r2SCAN run on gadolinium and niobium co-doped ZrO2, monoclinic P21/c polymorph, 6.25% and 6.25% of cation sites respectively, σ = 0, single SQS configuration, Zr28Gd2Nb2O64 (remark: not checked against measurements) finished: relative energy with respect to the ferroelectric Pca2_1 phase = -40.3 meV per formula unit
r2SCAN on r2SCAN+rVV10 geometries run on a free-standing (100) film of 6 cation layers cut from θ (C2/m) Al2O3, indexed on a 11.8 × 2.9 × 5.6 Å cell, 2×1 cell, with 2 H2O taken up on each face per 33 Å² cell (remark: not checked against measurements; sensitive to the arrangement of H) finished: magnitude of the vacuum-level step across the film = 0.00 eV
HSE06 ΔSCF run on all-amorphous ZrO2-on-SiO2 stack, O atom (bonded to 3 Zr at 2.05 to 2.14 Å; 1.4 Å into the amorphous ZrO2 from the interface) in a stack (remark: atoms' shifts narrowly missed their lab check; one small model of the interface) finished: core-level shift (CLS) of O 1s from its mean binding energy at interior sites of the amorphous ZrO2 = 0.20 eV
harmonic transition-state theory on RPBE//rev-vdW-DF2 run on elementary step SiH3F* → SiH3* + F* on the Si-terminated (011) surface of MnP-type RhSi (axes b < a < c) (remark: only an estimate, as no saddle converged) finished: log10 k_f(200 °C) in s⁻¹ = 10.3, log10 k_f(300 °C) in s⁻¹ = 10.8, log10 k_f(400 °C) in s⁻¹ = 11.1, lg(k_rev/s⁻¹) at 300 °C, site-normalised, unit coverages = 2.8, base-10 logarithm of the reactive sticking coefficient at 300 °C = -4.9
optB88-vdW//rev-vdW-DF2 run on MoO2I2_ads → MoO2I_ads + I_ads on silicon-terminated tetragonal MoSi2(112) (remark: the same calculation in rev-vdW-DF2 missed its lab check; the surface itself rearranges; the barrier may be too low, as DFT didn't follow the whole path) finished: reaction barrier measured from the adsorbed reactant = 0.10 eV
r2SCAN+rVV10 run on polar orthorhombic (Pca2_1) HfO2, La on 3.12% of cation sites, Gd on 3.12% of cation sites, compensating O vacancies on 1.56% of O sites, at zero stress, one Hf30LaGdO63 SQS realization, spatially uniform switching, roles of polar and spacer layers exchanged (remark: not checked against measurements; another path to the same state is lower) finished: ΔE_sw (switching barrier) = 92.5 meV per formula unit
LC-ωPBE-D3(BJ)/SMD//B3LYP-D4 run on Al–O bond cleavage in Al(OH)2(H2O)-OAl(OH)2(H2O) (a cluster model of Al2O3) by H2SO4 in aqueous solution, 3 additional explicit water molecules, 1 M preassociated etchant, incoming ligand binds to the metal first (remark: this method missed its lab check; in ωB97M-V/SMD it lies below a neighboring minimum, so is no barrier from that side; includes the metal's uptake of water; the metal may hold too few waters; forms with a further bridge, which can be much lower, were left out) finished: Gibbs energy of activation Δ‡G for TS1 measured from the isolated reactants (formation of the Al-O bond, 25 °C) = -37.8 kJ mol⁻¹
r2SCAN+rVV10//rev-vdW-DF2 run on reaction Ir(EtCp)(chd)* + O* → Ir(cyclo[CH2CHCHCHCHCH])(EtCp)* + OH* on Ir(211), chd: 1,3-cyclohexadiene (remark: the same calculation in rev-vdW-DF2 missed its lab check; a much lower path may exist) finished: E_a relative to separately adsorbed reactants = 1.92 eV